First-principles data

When a Hg substitutional on Cd (Hg_Cd) in CdZn3Te4 [P1] (site fraction 1/4) is calculated with HSE (remark: doubtful: it includes the strain energy of another functional's geometry), the substitution energy is 0.6 eV.
We ran GGA-PBEsol on a P substitutional on Te (P_Te) (site 6 of 6) in Cd3Hg2ZnTe6 [P1] (site fraction 1/18) (remark: doubtful) and found that its substitution energy is 1.2 eV.
When a Nb substitutional on Hf (Nb_Hf) (15-fold site) in Hf3Se [Cmcm] (site fraction 1/18) is calculated with GGA-PBEsol, the substitution energy is 0.7 eV.
We ran PET-OMat-S (machine-learned potential) on a Mn substitutional on Ti (Mn_Ti) in gamma-TiCu (site fraction 1/16) and found that its substitution energy is 0.7 eV.
We ran GGA-PBEsol on a Cd substitutional on Ga (Cd_Ga) (site 2 of 2) in Ga4Al3Sb7 [R3] (site fraction 1/8) and found that its substitution energy is 0.7 eV.
When a Ru substitutional on Al (Ru_Al) (next to 8 Al and 3 Mn) in gamma2-Mn5Al8 (site fraction 1/16) is calculated with HSE, the substitution energy is -1.9 eV.
We ran vdW-DF-cx on a Hg substitutional on Zn (Hg_Zn) (site 4 of 4) in Ir3Zn7 [P-1] (site fraction 1/21) (remark: doubtful: it includes the strain energy of another functional's geometry) and found that its substitution energy is 0.9 eV.
We ran r²SCAN on a Cd substitutional on Ga (Cd_Ga) (site 2 of 2) in InGa4Te7 [Pmn21] (site fraction 1/8) and found that its substitution energy is 0.0 eV.
We ran r2SCAN+D3(BJ)-ATM on a Br substitutional on O (Br_O) (next to 2 Al and 1 V) in aluminum vanadate [Pnc2] (site fraction 1/16) (remark: doubtful: it includes the strain energy of another functional's geometry) and found that its substitution energy is 4.5 eV.
When a Ni substitutional on Al (Ni_Al) in 211 MAX phase Ta2AlC (site fraction 1/8) is calculated with r²SCAN, the substitution energy is 1.2 eV.
When an Ag substitutional on Cu (Ag_Cu) (site 3 of 3) in PdCu6 [R-3m] (site fraction 1/24) is calculated with r²SCAN, the substitution energy is 0.3 eV.
When an Ag substitutional on Cu (Ag_Cu) in stannite copper cadmium germanium selenide [I-42m] (site fraction 1/8) is calculated with GGA-PBEsol, the substitution energy is 0.3 eV.
We ran MACE-MPA-0 (machine-learned potential) on an I substitutional on Br (I_Br) (site 1 of 2) in Na2AgSbBr6 [R3] (site fraction 1/24) and found that its substitution energy is 0.5 eV.
We ran SevenNet-0 (machine-learned potential) on Ni substituting for Al in CuHg2AlTe4 [Pmn21] (1 in 4) and found that its substitution energy is 1.1 eV.
When Pd substituting for Ag in Au5Ag [Cmmm] (1 in 6) is calculated with MACE-MPA-0 (machine-learned potential), the substitution energy is -0.2 eV.
When a Hf substitutional on Sn (Hf_Sn) in chalcopyrite zinc tin phosphide (site fraction 1/8) is calculated with LDA (remark: doubtful: it includes the strain energy of another functional's geometry), the substitution energy is -0.6 eV.
We ran PET-OMat-S (machine-learned potential) on an Al substitutional on Pb (Al_Pb) in TiPdPb [F-43m] (site fraction 1/8) and found that its substitution energy is -0.7 eV.
We ran r2SCAN+rVV10 on a Pt substitutional on Cu (Pt_Cu) in stannite copper zinc germanium selenide (site fraction 1/8) and found that its substitution energy is 1.5 eV.
When a Cr substitutional on vanadium (Cr_V) in AlB2-type vanadium diboride [P6/mmm] (site fraction 1/8) is calculated with GGA-PBEsol, the substitution energy is 1.2 eV.
We ran r²SCAN on a Cu substitutional on Mn (Cu_Mn) in MnPtNi2N [P4/mmm] (site fraction 1/8) and found that its substitution energy is 1.5 eV.
When Mn substituting for Cr in TaCrGa [C2/m] (1 in 12) is calculated with r2SCAN+rVV10, the substitution energy is -0.1 eV.
We ran GGA-PBEsol on Zn substituting for Ag in Sc4Ag2CuAl [R-3m] (1 in 8) and found that its substitution energy is -0.3 eV.
When I substituting for Te in HfTaSe3Te [P3m1] (1 in 4) is calculated with vdW-DF2 (remark: doubtful: it includes the strain energy of another functional's geometry), the substitution energy is -1.2 eV.
We ran GGA-PBEsol on a Ti substitutional on Cr (Ti_Cr) in CrFe2Al [P4/mmm] (site fraction 1/8) and found that its substitution energy is -1.3 eV.